Simulation summary

ZnO (zinc oxide) (P6₃mc), hexagonal wurtzite, tensile loading parallel to [2-1-13], cell otherwise free to deform
functional: DFT-PBEsol
true tensile stress at 1% strain: 1.11 GPa
true tensile stress at 2.5% strain: 2.87 GPa
true tensile stress at 5% strain: 5.87 GPa
true tensile stress at 7.5% strain: 8.88 GPa
true tensile stress at 10% strain: 11.9 GPa
true tensile stress at 12.5% strain: 14.8 GPa

BAs (boron arsenide) (F-43m), constant hydrostatic P = −2 GPa, tension ∥ [100], other σij relaxed, σ and ε referenced to the state under P alone
functional: DFT-PBEsol
true tensile stress at 1% strain: 2.44 GPa
true tensile stress at 2.5% strain: 6.11 GPa
true tensile stress at 5% strain: 12.2 GPa
true tensile stress at 7.5% strain: 18.0 GPa
true tensile stress at 10% strain: 23.6 GPa
true tensile stress at 12.5% strain: 28.8 GPa

Pt₂Si (diplatinum silicide) (I4/mmm), tensile axis ∥ [001], all other σij = 0
functional: DFT-r2SCAN
true tensile stress at 15% strain: 21.4 GPa

Ru (Fm-3m), in uniaxial strain normal to (111), lateral lattice held
functional: DFT-r2SCAN
remark: run without spin, though a magnetic state lies lower at the highest stress
true tensile stress at 1.2% strain: 7.69 GPa
true tensile stress at 3% strain: 17.9 GPa

Mo₃Al (Pm-3n), Cr₃Si-type, uniaxial tension along [100], other stress components relaxed
functional: DFT-r2SCAN
true tensile stress at 1% strain: 3.79 GPa
true tensile stress at 2.5% strain: 9.05 GPa
true tensile stress at 5% strain: 16.8 GPa
true tensile stress at 7.5% strain: 23.4 GPa
true tensile stress at 10% strain: 28.7 GPa
true tensile stress at 12.5% strain: 32.9 GPa

Ti2AlC (P63/mmc), MAX-phase structure, in tension along [10-10], other stresses relaxed
functional: DFT-PBEsol
true tensile stress at 1% strain: 2.89 GPa
true tensile stress at 2.5% strain: 7.00 GPa
true tensile stress at 5% strain: 13.2 GPa
true tensile stress at 7.5% strain: 18.5 GPa
true tensile stress at 10% strain: 22.9 GPa
true tensile stress at 12.5% strain: 26.3 GPa

Ni₃Si (trinickel silicide) (Pm-3m), L1_2 phase, under uniaxial tensile stress along [100]
functional: DFT-r2SCAN
remark: run without spin, though a magnetic state lies lower at the highest stress; past the first instability in r2SCAN
true tensile stress at 5% strain: 12.2 GPa
true tensile stress at 7.5% strain: 18.0 GPa
true tensile stress at 10% strain: 23.9 GPa
true tensile stress at 12.5% strain: 28.9 GPa
true tensile stress at 15% strain: 33.0 GPa
true tensile stress at 17.5% strain: 36.8 GPa

Ge (germanium) (Fd-3m), ordered alloy with Be substituting for 1 of 16 Ge atoms, R3m Ge₁₅Be cell, zero net charge, [111] tensile loading, transverse and shear stresses relaxed
functional: DFT-r2SCAN
true tensile stress at 15% strain: 14.0 GPa
true tensile stress at 17.5% strain: 15.1 GPa
true tensile stress at 20% strain: 15.8 GPa
true tensile stress at 21.1% strain: 15.8 GPa
true tensile stress at 22.5% strain: 15.7 GPa
true tensile stress at 25% strain: 8.21 GPa

Mo (molybdenum) (Im-3m), ordered alloy with Pd substituting for 1 of 16 Mo atoms, uncharged Mo₁₅Pd ordered cell, symmetry Pm-3m, pulled along [100] under uniaxial stress
functional: RPBE
true tensile stress at 1% strain: 2.85 GPa
true tensile stress at 2.5% strain: 6.79 GPa
true tensile stress at 5% strain: 12.4 GPa
true tensile stress at 7.5% strain: 16.8 GPa
true tensile stress at 10% strain: 19.5 GPa
true tensile stress at 11.2% strain: 19.9 GPa

Sb2Te3 (R-3m), tetradymite structure, in tension along [0001], other stresses relaxed
functional: optB88-vdW
true tensile stress at 10.8% strain: 1.28 GPa
true tensile stress at 12.5% strain: 1.24 GPa
true tensile stress at 15% strain: 1.20 GPa

W (tungsten) (Im-3m), ordered alloy with P substituting for 1 of 16 W atoms, uncharged W₁₅P ordered cell, symmetry Pm-3m, pulled along [100] under uniaxial stress
functional: RPBE
true tensile stress at 13.3% strain: 22.0 GPa
true tensile stress at 15% strain: 21.6 GPa
true tensile stress at 17.5% strain: 19.8 GPa

Si (silicon) (P6₃/mmc), hexagonal-diamond structure, in tension along [2-1-10], other stresses relaxed
functional: DFT-r2SCAN
true tensile stress at 1% strain: 1.79 GPa
true tensile stress at 2.5% strain: 4.34 GPa
true tensile stress at 5% strain: 8.23 GPa
true tensile stress at 7.5% strain: 11.6 GPa
true tensile stress at 10% strain: 14.4 GPa
true tensile stress at 12.5% strain: 16.7 GPa

RhSi (rhodium silicide) (P2₁3), B20 structure, loaded in tension along [110] under uniaxial stress
functional: DFT-PBEsol
true tensile stress at 1% strain: 2.51 GPa
true tensile stress at 2.5% strain: 5.99 GPa
true tensile stress at 5% strain: 10.9 GPa
true tensile stress at 7.5% strain: 14.7 GPa
true tensile stress at 10% strain: 17.3 GPa
true tensile stress at 11.2% strain: 18.0 GPa

TiAl (titanium aluminide) (P4/mmm), L1₀, uniaxial tension along [101], other stresses relaxed
functional: DFT-r2SCAN
remark: run without spin, though a magnetic state lies lower at the highest stress
true tensile stress at 13.8% strain: 14.3 GPa
true tensile stress at 15% strain: 14.3 GPa
true tensile stress at 17.5% strain: 12.5 GPa

TiN (titanium nitride) (Fm-3m), tensile axis ∥ [221], all other σij = 0
functional: DFT-PBEsol
remark: past the first instability in r2SCAN
true tensile stress at 12.5% strain: 45.2 GPa

Ag (silver) (Fm-3m), tensile axis ∥ [100], all other σij = 0
functional: DFT-PBEsol
remark: past the first instability in r2SCAN
true tensile stress at 42.5% strain: 15.8 GPa